At the r²SCAN level, Cr₂P (#189) shows a L* of 74, a CIELAB a* (+ red, − green) of -3, a CIELAB b* (+ yellow, − blue) of 0.00 and a C* (CIELAB color) of 3.

According to r²SCAN, Sc₆PtAs₂Se₃ (#12) has a L* of 62, a CIELAB a* (+ red, − green) of -1, a CIELAB b* (+ yellow, − blue) of -6 and a C* (CIELAB color) of 6.

At the r²SCAN level, La2Rh4GaSi3 (P-4m2) shows a L* of 74, a CIELAB a* (+ red, − green) of 5, a CIELAB b* (+ yellow, − blue) of 2 and a C* (CIELAB color) of 6.

According to r²SCAN, ScRh₂P₂ (#139) has a L* of 77, a CIELAB a* (+ red, − green) of -1, a CIELAB b* (+ yellow, − blue) of 5 and a C* (CIELAB color) of 5.

According to r²SCAN, V₂FePt (#123) has a L* of 80, a CIELAB a* (+ red, − green) of 2, a CIELAB b* (+ yellow, − blue) of -3 and a C* (CIELAB color) of 4.

According to r²SCAN, ZrZnGa (#62) has a L* of 75, a CIELAB a* (+ red, − green) of 0.00, a CIELAB b* (+ yellow, − blue) of 2 and a C* (CIELAB color) of 2.

According to r²SCAN, Ca5Pd4Ag (P4/mmm) has a L* of 85, a CIELAB a* (+ red, − green) of 3, a CIELAB b* (+ yellow, − blue) of 10 and a C* (CIELAB color) of 10.

According to r²SCAN, Sc₄HfRu (#123) has a L* of 73, a CIELAB a* (+ red, − green) of 5, a CIELAB b* (+ yellow, − blue) of 0.00 and a C* (CIELAB color) of 5.

At the r²SCAN level, CrMnRu (Imma) shows a L* of 84, a CIELAB a* (+ red, − green) of 2, a CIELAB b* (+ yellow, − blue) of 1 and a C* (CIELAB color) of 2.

According to r²SCAN, Ba₂Ru₂Ge₂C (#12) has a L* of 68, a CIELAB a* (+ red, − green) of 0.00, a CIELAB b* (+ yellow, − blue) of -1 and a C* (CIELAB color) of 1.

According to r²SCAN, EuSi₂ (#191) has a L* of 85, a CIELAB a* (+ red, − green) of -2, a CIELAB b* (+ yellow, − blue) of 18 and a C* (CIELAB color) of 18.

According to r2SCAN+rVV10, RbCuZrTe₂S (#63) has a L* of 68, a CIELAB a* (+ red, − green) of -3, a CIELAB b* (+ yellow, − blue) of 9 and a C* (CIELAB color) of 10.

At the r²SCAN level, CaLa₃Cu₂ (#26) shows a L* of 83, a CIELAB a* (+ red, − green) of -4, a CIELAB b* (+ yellow, − blue) of 11 and a C* (CIELAB color) of 11.

According to r2SCAN+rVV10, BaMgSnSb2 (Cmc21) has a L* of 74, a CIELAB a* (+ red, − green) of 3, a CIELAB b* (+ yellow, − blue) of -2 and a C* (CIELAB color) of 4.

According to r²SCAN, CaIr2Ga3 (Cmcm) has a L* of 78, a CIELAB a* (+ red, − green) of 0.00, a CIELAB b* (+ yellow, − blue) of 12 and a C* (CIELAB color) of 12.

According to r²SCAN, SrCuAgSn₂ (#119) has a L* of 72, a CIELAB a* (+ red, − green) of 2, a CIELAB b* (+ yellow, − blue) of -10 and a C* (CIELAB color) of 10.